Computed values

HSE predicts that CaCuSb in P63/mmc (on the lattice of CaCuAs) has a density of states within about 0.2 eV of the Fermi level of 0.145 states/eV per atom.
HSE gives Cs2Mg2Si2O7 in P-31m, no. 162 a volume of 12.9 Å³ per atom.
r2SCAN-L gives magnesium germanium arsenide in Pna21, no. 33 a volume of 24.7 Å³ per atom.
HSE predicts that In6BiSbTe4 in C2/m, no. 12 has a density of states within about 0.4 eV of the Fermi level of 0.285 states/eV per atom.
r²SCAN predicts that CdZn3Se2Te2 in Cm has a volume of 27.1 Å³ per atom.
MACE-MPA-0 (machine-learned potential) predicts that RuAuZn2 in P4/mmm has a bulk modulus of 142 GPa.
HSE predicts that Sr2YAgSe4 in P2/m (remark: doubtful: it includes the strain energy of another functional's geometry) has a formation energy of -1.79 eV per atom.
GGA-PBEsol gives beta′-molybdenum trioxide (+4.5% shear deformation between [010] and [001]) a static dielectric constant of 181.5. In experiments on unstrained MoO3 (Pnma), the static permittivity is 35 (298 K).
GW (G0W0 from r2SCAN) gives B3N2As in C222 (on the lattice of B3N2P) a theoretical band gap of 1.62 eV.
GGA-PBEsol predicts that Y3PdHg2 in P-3m1, no. 164 has a bulk modulus of 82 GPa.
SevenNet-0+D3(BJ) (machine-learned potential) gives ZrN2O6F2 in P-3m1, no. 164 a formation energy of -1.07 eV per atom.
HSE predicts that monoclinic tungsten trioxide in P21/c, no. 14 (+3% [010] uniaxial strain, lateral dimensions fixed) has a theoretical smallest direct gap of 2.956 eV, an energy relative to the unstrained cell of 4.820 meV/atom and a uniaxial stress, positive in tension of 4.054 GPa. Experimentally, unstrained WO3 (P21/c) has a smallest direct gap of 3.5 eV (direct optical gap, photoelectrochemical).